solid Pr(diglyme)(hfac)3, P21/c molecular crystal, primitive cell of 4 formula units, disorder represented by an ordered model / rev-vdW-DF2 / mean Pr-O bond length 2.519 Å / shortest intermolecular F-H contact 2.42 Å / shortest intermolecular O-H contact 2.51 Å / shortest intermolecular F-F contact 2.79 Å
β-Ga2O3 [C2/m], V on Ga's site, octahedral Ga site, charge +2, no free-carrier scattering, 1e20 defects/cm³ / PBEsol (partly with r2SCAN force constants) + T-matrix and Boltzmann transport (remark: the same calculation in r2SCAN missed its lab check on dopants that give free carriers; the defect's scattering is probably a little low; the change in the bonds probably reaches beyond the atoms calculated) / mean phonon-defect scattering rate from the force-constant change alone (1.5 THz) 6.3 ns⁻¹ / mean phonon-defect scattering rate from the force-constant change alone (2 THz) 33 ns⁻¹ / mean phonon-defect scattering rate from the force-constant change alone (3 THz) 130 ns⁻¹ / mean phonon-defect scattering rate from the force-constant change alone (4 THz) 83 ns⁻¹ / mean phonon-defect scattering rate from the force-constant change alone (6 THz) 74 ns⁻¹
amorphous indium gallium zinc oxide with an atomic ratio of In:Ga:Zn = 1:3:2, O atom (neighbours Ga at 1.84 Å (which has 3 O), Ga at 1.88 Å (4 O), Zn at 2.02 Å (4 O); 3.26 Å from the defect) at an O vacancy with one H 3.9 Å away (charge 0; as H on metal; the missing O was bonded to 2 Ga and 1 Zn; the metals nearest to the vacant site are Zn at 1.4 Å, Ga at 1.9 Å, Ga at 2.3 Å, Zn at 3.1 Å and Zn at 3.7 Å) / LAK on r2SCAN geometries (remark: a learned potential made the glass; this form is never the stable one in HSE06) / net s spin on the atom (in its PAW sphere) 0.004 electrons / net p spin on the atom (in its PAW sphere) 0.056 electrons
SiH2Cl2 adsorbed on Si-terminated CoSi2(111) precovered with 1.3 iPr-amd per nm², 1.49 nm² cell, iPr-amd: N,N'-diisopropylacetamidinate / optB88-vdW//rev-vdW-DF2 (remark: the same calculation in rev-vdW-DF2 missed its lab check on clean surfaces; the clean surface's cell may differ in width) / change in adsorption energy from the clean surface (positive if weaker) -0.06 eV
Ta(NMe2)5 adsorbed on α-cristobalite SiO2(101) with 4.9 F per nm², non-dissociative adsorption, θ = 0.61 nm⁻² / r2SCAN+rVV10 / shortest nonbonded distance from adsorbate Ta to surface F 3.77 Å
ZrN [Fm-3m], in tension along [111], other stresses relaxed / r²SCAN / transverse strain (along [1-10], at 1% tensile strain) -0.3 % / transverse strain (along [1-10], at 2.5% tensile strain) -0.7 % / transverse strain (along [1-10], at 5% tensile strain) -1.3 % / transverse strain (along [1-10], at 7.5% tensile strain) -1.9 % / transverse strain (along [1-10], at 10% tensile strain) -2.4 % / transverse strain (along [1-10], at 12.5% tensile strain) -2.8 %
the reaction Ir(MeCp)(chd)(g) + 6 NH3(g) → Ir(s) + C6H6(g) + 6 HCN(g) + 21/2 H2(g), chd: 1,3-cyclohexadiene / rev-vdW-DF2 (remark: this method missed its lab check, putting depositions too far uphill) / electronic reaction energy 12.05 eV / reaction free energy with each gas at 1 bar (200 °C) 2.87 eV / reaction free energy with each gas at 1 bar (300 °C) 1.46 eV / reaction free energy with each gas at 1 bar (400 °C) 0.03 eV
Si–Si scission by HF(aq) in SiF3-SiF3 (Si cluster model), 3 extra explicit H2O, [etchant] = 1 M, associative pathway / ωB97M-V/SMD//B3LYP-D4 (remark: this method missed its lab check; no saddle was found, so a constrained structure stands in for it) / Gibbs energy of the second transition state relative to the separated reactants (Si-Si breaks, 25 °C) 24.0 kJ/mol